Simulation summary

| Crystal | Space group | Case | Functional | Remark | Result |
|---|---|---|---|---|---|
| β-Si3N4 | - | interstitial Fe atom, spin magnetic moments of 2 and 3 μB in charge states 0 and -1, respectively, metastable in charge state 0 | DD-r2SCAN | a lower electronic state was found; other motions may carry the capture; such barriers missed their lab check, and real ones can be far lower | Marcus capture barrier (electron capture at charge 0) 1.78 eV |
| alpha-quartz SiO2 | - | Si-site vacancy, total magnetic moment 0 μB for q = -2 and 1 μB for q = -3 | r²SCAN | a lower electronic state was found; an unsure charge correction; one vibration describes it poorly; from an extrapolated curve; such barriers missed their lab check, and real ones can be far lower | Marcus capture barrier (electron capture at charge -2) 0.04 eV |
| hexagonal GaN | - | Rh replacing Ga, total magnetic moment 0 μB for q = +2 and 1 μB for q = +1 | HISS | such barriers missed their lab check, and real ones can be far lower | Marcus capture barrier (electron capture at charge +2) 2.04 eV; classical capture barrier from the configuration-coordinate curves (hole capture at charge +1) 0.05 eV; Marcus capture barrier (hole capture at charge +1) 0.03 eV |
| monoclinic HfO2 | - | interstitial N atom, total magnetic moment 0 μB for q = -1 and 1 μB for q = -2 | DD-r2SCAN | a lower electronic state was found; one charge is never the lowest (negative U); one vibration describes it poorly; the host also self-traps holes; from an extrapolated curve; such barriers missed their lab check, and real ones can be far lower | Marcus capture barrier (hole capture at charge -2) 0.18 eV |
| diamond cubic Si | Fd-3m | substitutional Zn impurity neighboring an interstitial H atom, total magnetic moment 1 μB for q = 0 and 0 μB for q = -1 | HISS | such barriers missed their lab check, and real ones can be far lower | Marcus capture barrier (electron capture at charge 0) 0.93 eV; Marcus capture barrier (hole capture at charge -1) 0.06 eV |
| diamond-cubic Ge | - | substitutional Rh impurity, total magnetic moment 1 μB for q = 0 and 0 μB for q = -1 | HISS | such barriers missed their lab check, and real ones can be far lower | Marcus capture barrier (electron capture at charge 0) 0.10 eV; Marcus capture barrier (hole capture at charge -1) 0.17 eV |
| bixbyite In2O3 | Ia-3 | Be on In's site, on the In site with 6 O neighbours at a mean 2.19 Å, net spin 1 μB at charge 0 and 0 μB at charge -1 | HISS | the same atoms are lower as another defect; the host also self-traps holes; such barriers missed their lab check, and real ones can be far lower | Marcus capture barrier (hole capture at charge -1) 0.03 eV |
| β-Ga2O3 | C2/m | Ga-site vacancy, 4-coordinate Ga site, mean Ga–O bond length 1.84 Å, spin-only moments 3 μB (charge +2) and 2 μB (charge +1) | HISS | the same atoms are lower as another defect; the spin is unsure; such barriers missed their lab check, and real ones can be far lower | Marcus capture barrier (electron capture at charge +2) 1.50 eV |